Computed values

V_Al near the Al2O3/Al0.25Ga0.75N(0001) interface, Al0.25Ga0.75N side of interface 1, the Ga-face (0001) of Al0.25Ga0.75N facing Al2O3, 3.4 Å in, 4 N neighbours
functional: HISS
remark: one site in one model; a metastable level in HSE06; the defect moves or rebonds away from this site; the same calculation in HSE06 missed its lab check
transition level above valence band of Al0.25Ga0.75N (+3/+2): 1.16 eV